Simulation summary

monoclinic Li2NiO3 (C2/m), (10-1) surface plane, nonmagnetic calculation | r2SCAN+U | surface energy: 1.22 J/m²
tetragonal ordered TiIn0.8Al0.2 (P4/mmm), (105) surface plane | DFT (r2SCAN) | surface energy: 1.21 J/m²
Y5InSe4 (I4/m), (001) surface | r2SCAN+rVV10 | surface energy: 0.77 J/m²
orthorhombic F6NO2Pt (Cmmm), (011) surface plane | r2SCAN+rVV10 | surface energy: 0.26 J/m²
monoclinic AlNaP3Sr2 (C2/m), (20-1) surface plane | r2SCAN+rVV10 | surface energy: 0.83 J/m²
laffittite (AgAsHgS3), (010) surface plane | r2SCAN+rVV10 | surface energy: 0.41 J/m²
MnAl2Si (P63/mmc), (11-20) surface | DFT (r2SCAN) | surface energy: 1.35 J/m²
Cu2MgSiS4 (Pmn21), (110) surface | r2SCAN+rVV10 | surface energy: 0.53 J/m²
K2Zn3SiAs4 (Ibam), (001) surface | DFT (r2SCAN) | surface energy: 0.27 J/m²
IrAl3 (P63/mmc), (10-11) surface | DFT (r2SCAN) | surface energy: 1.31 J/m²
In5Te3 (Cmcm), (010) surface | r2SCAN+rVV10 | surface energy: 0.37 J/m²
monoclinic AuBaMg11 (C2/m), (041) surface plane | DFT (r2SCAN) | surface energy: 0.77 J/m²
CInSc2 MAX phase, (0001) surface plane | r2SCAN+rVV10 | surface energy: 1.51 J/m²
rhombohedral CsS2Tm (R-3m), (0001) surface plane | r2SCAN+rVV10 | surface energy: 0.57 J/m²
tetragonal Ir8Ta (I4/mmm), (211) surface plane | DFT (r2SCAN) | surface energy: 2.93 J/m²
orthorhombic AlGe3Ti2 (Amm2), (110) surface plane | r2SCAN+rVV10 | surface energy: 1.64 J/m²
orthorhombic C2GaTi4 (Cmcm), (023) surface plane | DFT (r2SCAN) | surface energy: 2.23 J/m²
4H-SZn (P6_3mc), (11-20) surface plane | DFT (r2SCAN) | surface energy: 0.52 J/m²
rhombohedral Bi6O12Pb (R-3), (0001) surface plane | DFT (r2SCAN) (remark: perhaps lowered by a distortion) | surface energy: 0.34 J/m²
Ga2GeSe (I-42d), (211) surface | r2SCAN+rVV10 | surface energy: 0.81 J/m²
Hf (Im-3m), (411) surface | DFT (r2SCAN) (remark: perhaps lowered by a distortion) | surface energy: 1.67 J/m²
tetragonal Co4Pd3 (I4/mmm), (001) surface plane | DFT (r2SCAN) | surface energy: 1.61 J/m²
monoclinic AgGaMgTe3 (Cc), (010) surface plane | DFT (r2SCAN) | surface energy: 0.27 J/m²
NdGaSb2 (I-42d), (118) surface | r2SCAN+rVV10 | surface energy: 0.91 J/m²